rev-vdW-DF2 run on (CH3)3CN adsorbed on Mo(111), 1.2 nm² surface supercell (remark: not checked against measurements) finished: adsorbate formation energy, averaged over all adsorbates at 0.8/nm², with respect to CH4(g), NH3(g) and H2(g) = 1.40 eV, adsorbate formation energy, averaged over all adsorbates at 1.7/nm², with respect to CH4(g), NH3(g) and H2(g) = 1.47 eV, adsorbate formation energy, averaged over all adsorbates at 2.5/nm², with respect to CH4(g), NH3(g) and H2(g) = 1.47 eV, adsorbate formation energy, averaged over all adsorbates at 3.3/nm², with respect to CH4(g), NH3(g) and H2(g) = 1.55 eV, adsorbate formation energy, averaged over all adsorbates at 4.2/nm², with respect to CH4(g), NH3(g) and H2(g) = 1.94 eV
r2SCAN+rVV10//rev-vdW-DF2 run on layer of B adatoms on the (10-11) surface of Ru, 0.93 nm² surface supercell (remark: lies above a mixture of thinner and denser layers in rev-vdW-DF2) finished: average formation energy per adsorbate with respect to BH3 and H2 gases, 9.7 adsorbates/nm² = -1.78 eV
r2SCAN+rVV10//rev-vdW-DF2 run on NH2 adlayer/C49-TiSi2(021) (Si-terminated, a < c < b), 1.36 nm² surface supercell (remark: not checked against measurements; the surface itself rearranges) finished: average formation energy per adsorbate with respect to NH3 and H2 gases, 11.1 adsorbates/nm² = -0.71 eV, average formation energy per adsorbate with respect to NH3 and H2 gases, 11.8 adsorbates/nm² = -0.65 eV, average formation energy per adsorbate with respect to NH3 and H2 gases, 12.5 adsorbates/nm² = -0.56 eV, average formation energy per adsorbate with respect to NH3 and H2 gases, 14.7 adsorbates/nm² = -0.38 eV
optB88-vdW//rev-vdW-DF2 run on an adlayer of NH on Si-terminated tetragonal MoSi2(112), 1.24 nm² cell (remark: not checked against measurements) finished: average formation energy per adsorbate with respect to NH3 and H2 gases, 0.8 adsorbates/nm² = -0.67 eV, average formation energy per adsorbate with respect to NH3 and H2 gases, 2.4 adsorbates/nm² = -0.67 eV, average formation energy per adsorbate with respect to NH3 and H2 gases, 4.8 adsorbates/nm² = -0.62 eV
r2SCAN+rVV10//rev-vdW-DF2 run on layer of F adatoms on the (110) surface of CoSi2 with mixed Co-Si termination, 1.21 nm² surface supercell (remark: not checked against measurements; lies above a mixture of thinner and denser layers in rev-vdW-DF2) finished: E_f per adsorbate at 4.9 nm⁻² (average, referenced to F2(g)) = -4.03 eV
optB88-vdW//rev-vdW-DF2 run on Rh(111) surface with a cyclopentadienyl adlayer, 1.57 nm² surface supercell (remark: not checked against measurements) finished: average formation energy per adsorbate with respect to CH4 and H2 gases, 0.6 adsorbates/nm² = 3.63 eV, average formation energy per adsorbate with respect to CH4 and H2 gases, 1.3 adsorbates/nm² = 3.70 eV, average formation energy per adsorbate with respect to CH4 and H2 gases, 1.9 adsorbates/nm² = 3.75 eV, average formation energy per adsorbate with respect to CH4 and H2 gases, 2.5 adsorbates/nm² = 3.81 eV, average formation energy per adsorbate with respect to CH4 and H2 gases, 3.2 adsorbates/nm² = 4.28 eV
optB88-vdW//rev-vdW-DF2 run on W(110) surface with a cyclopentadienyl adlayer, 1.14 nm² surface supercell (remark: not checked against measurements) finished: average formation energy per adsorbate with respect to CH4 and H2 gases, 0.9 adsorbates/nm² = 3.70 eV, average formation energy per adsorbate with respect to CH4 and H2 gases, 1.8 adsorbates/nm² = 3.72 eV, average formation energy per adsorbate with respect to CH4 and H2 gases, 3.5 adsorbates/nm² = 3.70 eV
RPBE//rev-vdW-DF2 run on layer of Si adatoms on the (211) surface of Ir, 1.09 nm² surface supercell finished: average formation energy per adsorbate with respect to SiH4 and H2 gases, 0.9 adsorbates/nm² = -2.07 eV, average formation energy per adsorbate with respect to SiH4 and H2 gases, 3.7 adsorbates/nm² = -1.89 eV, average formation energy per adsorbate with respect to SiH4 and H2 gases, 5.5 adsorbates/nm² = -1.64 eV, average formation energy per adsorbate with respect to SiH4 and H2 gases, 7.3 adsorbates/nm² = -1.44 eV, average formation energy per adsorbate with respect to SiH4 and H2 gases, 9.1 adsorbates/nm² = -1.30 eV, average formation energy per adsorbate with respect to SiH4 and H2 gases, 11.0 adsorbates/nm² = -1.15 eV